First-principles data

1. SrAlSnH (P3m1): DFT-r2SCAN lattice constant a 4.494 Å, lattice constant c 5.127 Å, density 4.340 g/cm³, mean distance to the nearest neighbour 2.187 Å, shortest distance between two atoms 1.718 Å
2. titanium sulfide TiS2 (P-3m1, trigonal): PBE+D3(BJ) lattice constant a 3.360 Å, lattice constant c 5.498 Å, density 3.459 g/cm³, mean distance to the nearest neighbour 2.410 Å, mean spacing of the layers 5.498 Å [measured: a = 3.412, c = 5.695 Å, density 3.27 g/cm³ (C6)]
3. ordered Sn0.125Si0.875 (P3m1, trigonal), Ga dopant on a Si site (site 1 of 7), 1 in every 28 substituted: DFT-PBEsol lattice constant a 3.907 Å, lattice constant c 13.08 Å, mean distance from the doped site to its 4 nearest neighbours 2.390 Å, change in volume per atom 0.315 %
4. B2 RuTi (Pm-3m, cubic): DFT-PBEsol lattice constant a 3.044 Å, density 8.766 g/cm³, mean distance to the nearest neighbour 2.636 Å, mean distance from Ru to its 8 nearest neighbours 2.636 Å [measured: a = 3.067 Å (B2)]
5. diamond cubic Si (Fd-3m, cubic): DFT-PBEsol lattice constant a 5.432 Å, density 2.328 g/cm³, mean distance to the nearest neighbour 2.352 Å, shortest distance between two atoms other than H 2.352 Å [measured: a = 5.431 Å (diamond cubic, 300 K), density 2.33 g/cm³ (bulk)]
6. Si7Ge (Cm), Ga substituting for Ge, 1 in 4: DFT-PBE lattice constant a 14.46 Å, lattice constant b 3.869 Å, lattice constant c 6.703 Å, mean distance from the doped site to its 4 nearest neighbours 2.402 Å, change in volume per atom 0.017 %
7. Ag-Al compound Ag4Al (R-3m, rhombohedral): DFT-r2SCAN lattice constant a 2.910 Å, lattice constant c 34.60 Å, density 8.999 g/cm³, mean distance to the nearest neighbour 2.822 Å, shortest distance between two atoms 2.763 Å
8. WSeTe (P-3m1, trigonal): rev-vdW-DF2 lattice constant a 3.418 Å, lattice constant c 13.62 Å, density 9.410 g/cm³, mean distance to the nearest neighbour 2.616 Å, mean spacing of the layers 6.810 Å
9. titanium tungsten niobium silicide TiW2NbSi4 (Pmm2, orthorhombic): DFT-r2SCAN lattice constant a 3.119 Å, lattice constant b 7.945 Å, lattice constant c 4.817 Å
10. Au-Sn-Bi compound Au4SnBi (R3, rhombohedral), In dopant on a Bi site, 1 in every 4 substituted: DFT-PBE lattice constant a 5.636 Å, lattice constant c 14.01 Å, mean distance from the doped site to its 16 nearest neighbours 3.338 Å, change in volume per atom -1.122 %
11. indium gallium aluminum nitride InGa2Al3N6 (Cm, monoclinic): DFT-PBE lattice constant a 11.92 Å, lattice constant b 3.221 Å, lattice constant c 7.659 Å
12. zinc gallium aluminum oxide ZnGaAlO4 (Imma, orthorhombic): DFT-PBEsol lattice constant a 5.775 Å, lattice constant b 5.849 Å, lattice constant c 8.241 Å
13. Ta (Im-3m, cubic): DFT-PBEsol lattice constant a 3.283 Å [measured: a = 3.3 Å (bcc, 298 K)]
14. Fe3CoNi3 (Imm2): DFT-PBEsol lattice constant a 2.463 Å, lattice constant b 3.478 Å, lattice constant c 17.57 Å, density 8.884 g/cm³, mean distance to the nearest neighbour 2.458 Å, shortest distance between two atoms 2.447 Å
15. Ta-Mo compound TaMo5 (P4/mmm, tetragonal): DFT-PBEsol lattice constant a 3.153 Å, lattice constant c 9.471 Å, density 11.65 g/cm³, mean distance to the nearest neighbour 2.721 Å, mean distance from Ta to its 8 nearest neighbours 2.761 Å
16. LaFePtSi2 (I-4m2): DFT-PBE lattice constant a 4.088 Å, lattice constant c 10.31 Å, density 8.596 g/cm³, mean distance to the nearest neighbour 2.556 Å, shortest distance between two atoms 2.401 Å